Calculated properties

With DFT-PBEsol, we obtain for a neutral Bi-on-Mg antisite (9-fold site) in Mg6IrBi2 (space group P31m) (27-atom cell) an electronic density of states near the Fermi level (within about 0.4 eV) of 0.305 states/eV per atom.

Calculations on Hg substituting for Al (Hg_Al) (next to 3 Ir, 2 Ni and 3 Rh) in trigonal IrRhNiAl3 (space group P3m1) (1 of 18 replaced) with DFT-HSE06 yield an electronic density of states near the Fermi level (within about 0.4 eV) of 0.379 states/eV per atom.

With DFT-HSE06, we obtain for a neutral Ir-on-Si antisite in Sr2IrCoSi2 (space group P-4m2) (24-atom cell) an electronic density of states near the Fermi level (within about 0.4 eV) of 0.477 states/eV per atom.

With DFT-r2SCAN, we obtain for Pt substituting for Ni (Pt_Ni) in hexagonal SrNi2Zn3 (space group P6/mmm) (1 of 12 replaced) an electronic density of states near the Fermi level (within about 0.4 eV) of 0.470 states/eV per atom.

Calculations on tetragonal ScCoC2 (space group P4/nmm) with DFT-PBEsol yield an electronic density of states near the Fermi level (within about 0.4 eV) of 0.237 states/eV per atom.

Calculations on Lu substituting for Nb (Lu_Nb) (7-fold site) in tetragonal Nb5Te4 (space group I4/m) (1 of 15 replaced) with DFT-r2SCAN (remark: doubtful: the cells may differ in a second way, such as a distortion that only some of them made, so their differences needn't come from the stated change) yield an electronic density of states near the Fermi level (within about 0.4 eV) of 0.425 states/eV per atom.

With DFT-HSE06, we obtain for monoclinic ordered Sc3AsSe0.5S0.5 (space group Pm) an electronic density of states near the Fermi level (within about 0.4 eV) of 0.440 states/eV per atom.

Calculations on S substituting for P (S_P) (9-fold site) in hexagonal CaRu6P4 (space group P-6m2) (1 of 12 replaced) with r2SCAN+rVV10 yield an electronic density of states near the Fermi level (within about 0.4 eV) of 0.493 states/eV per atom.

With DFT-HSE06, we obtain for orthorhombic Mg2InCuAl3Ge2 (space group Amm2) an electronic density of states near the Fermi level (within about 0.4 eV) of 0.276 states/eV per atom and a mixing energy relative to Mg3CuAl3Ge2 and In3CuAl3Ge2 in the P-62m structure of 17.41 meV per atom.

With r2SCAN+rVV10, we obtain for a neutral Fe vacancy (site 1 of 3) in Fe5Co6Ga (space group Immm) (24-atom cell) an electronic density of states near the Fermi level (within about 0.4 eV) of 0.510 states/eV per atom, a spin polarisation in the vicinity of the Fermi level of -39.25 %, a total spin magnetic moment of the cell of 44.55 μ_B and a maximum local spin moment of 3.005 μ_B.

Calculations on Mo substituting for Sn in NiAs-type SnCu (space group P63/mmc) (1 in 16) with DFT-PBEsol yield an electronic density of states near the Fermi level (within about 0.4 eV) of 0.412 states/eV per atom, a spin polarisation in the vicinity of the Fermi level of -0.30 %, a total spin magnetic moment of the cell of 1.576 μ_B and a maximum local spin moment of 1.127 μ_B.

Calculations on trigonal Cu2In3 (space group P-3m1) with r2SCAN+D3(BJ) yield an electronic density of states near the Fermi level (within about 0.4 eV) of 0.326 states/eV per atom.

Calculations on In substituting for Al (In_Al) (5-fold site) in tetragonal LaAl3Si (space group I4mm) (1 of 15 replaced) with vdW-DF-cx yield an electronic density of states near the Fermi level (within about 0.4 eV) of 0.464 states/eV per atom.

Calculations on Mg14MnGa (space group P-6m2) with DFT-r2SCAN yield an electronic density of states near the Fermi level (within about 0.4 eV) of 0.386 states/eV per atom, a spin polarisation in the vicinity of the Fermi level of -17.93 % and a maximum local spin moment of 4.375 μ_B.

With r2SCAN+SOC, we obtain for a neutral Pd antisite on the Y site (Pd_Y) in cubic Y2PdGa (space group Fm-3m) (simulation box of 32 atoms) an electronic density of states near the Fermi level (within about 0.4 eV) of 0.589 states/eV per atom.

With DFT-PBEsol, we obtain for tetragonal Ni3Cu4 (space group I4/mmm) an electronic density of states near the Fermi level (within about 0.4 eV) of 0.973 states/eV per atom, a spin polarisation in the vicinity of the Fermi level of -23.49 % and a maximum local spin moment of 0.413 μ_B.

With DFT-PBEsol, we obtain for Ag substituting for Ni (Ag_Ni) (next to 6 Al and 7 Ni) in orthorhombic Ni5Al3 (space group Cmmm) (1 of 20 replaced) an electronic density of states near the Fermi level (within about 0.4 eV) of 0.469 states/eV per atom.

With DFT-PBEsol, we obtain for orthorhombic TiSnS2Se2 (space group Imm2) an electronic density of states near the Fermi level (within about 0.4 eV) of 0.319 states/eV per atom.

With DFT-PBEsol, we obtain for orthorhombic La2Pd4AgSb3 (space group C222) an electronic density of states near the Fermi level (within about 0.4 eV) of 0.441 states/eV per atom.

Calculations on monoclinic Y5AgSeS3 (space group Cm) with DFT-r2SCAN yield an electronic density of states near the Fermi level (within about 0.4 eV) of 0.462 states/eV per atom and a mixing energy relative to Y5AgSe4 and Y5AgS4 in the C2/m structure of 2.493 meV per atom.

With DFT-HSE06, we obtain for trigonal RuNiCu8Al2 (space group P3m1) an electronic density of states near the Fermi level (within about 0.4 eV) of 0.336 states/eV per atom.

With DFT-r2SCAN, we obtain for a neutral Pt vacancy (V_Pt) (site 3 of 4) in triclinic SrPt4ZnSb (space group P-1) (simulation box of 42 atoms) an electronic density of states near the Fermi level (within about 0.4 eV) of 0.343 states/eV per atom.

With DFT-PBEsol, we obtain for Ti substituting for Zr (Ti_Zr) in tetragonal ZrHg (space group P4/mmm) (1 of 16 replaced) (remark: doubtful) an electronic density of states near the Fermi level (within about 0.4 eV) of 0.931 states/eV per atom, a spin polarisation in the vicinity of the Fermi level of 0.19 % and a total spin magnetic moment of the cell of 0.566 μ_B.

Calculations on tetragonal La2Ir4NiGe3 (space group P-4m2) with EV93 yield an electronic density of states near the Fermi level (within about 0.4 eV) of 0.659 states/eV per atom.

With DFT-PBEsol, we obtain for Ge substituting for Al (Ge_Al) in trigonal AlTaC2 (space group P3m1) (1 of 9 replaced) an electronic density of states near the Fermi level (within about 0.4 eV) of 0.217 states/eV per atom.

Calculations on hexagonal ScNi5 (space group P6/mmm) with WC yield an electronic density of states near the Fermi level (within about 0.4 eV) of 1.204 states/eV per atom, a spin polarisation in the vicinity of the Fermi level of -9.16 % and a maximum local spin moment of 0.146 μ_B.

With HSEsol, we obtain for As substituting for Bi in Pt5GaBi (space group P4/mmm) (1 in 4) an electronic density of states near the Fermi level (within about 0.4 eV) of 0.182 states/eV per atom.

With TASK, we obtain for Pt substituting for Al (Pt_Al) in hexagonal titanium aluminium carbide 312 (space group P6_3/mmc) (1 of 8 replaced) an electronic density of states near the Fermi level (within about 0.4 eV) of 0.325 states/eV per atom.

With DFT-r2SCAN, we obtain for Tl substituting for In (Tl_In) in tetragonal Ti5In2Bi (space group I4/mmm) (1 of 8 replaced) an electronic density of states near the Fermi level (within about 0.4 eV) of 0.876 states/eV per atom.

With vdW-DF3-opt1, we obtain for Zn substituting for Cu (Zn_Cu) in tetragonal Sc4ZrCu (space group P4/mmm) (1 of 4 replaced) an electronic density of states near the Fermi level (within about 0.4 eV) of 1.340 states/eV per atom.

Calculations on a neutral V vacancy in Ti4TaV3C4 (space group R3m) (24-atom cell) with MS-PBEl yield an electronic density of states near the Fermi level (within about 0.4 eV) of 0.664 states/eV per atom.

With DFT-HSE06, we obtain for Cl substituting for P in MnFe4B2P (space group Fmmm) (1 in 4) an electronic density of states near the Fermi level (within about 0.4 eV) of 0.297 states/eV per atom, a spin polarisation in the vicinity of the Fermi level of -27.72 %, a total spin magnetic moment of the cell of 51.07 μ_B and a maximum local spin moment of 3.111 μ_B.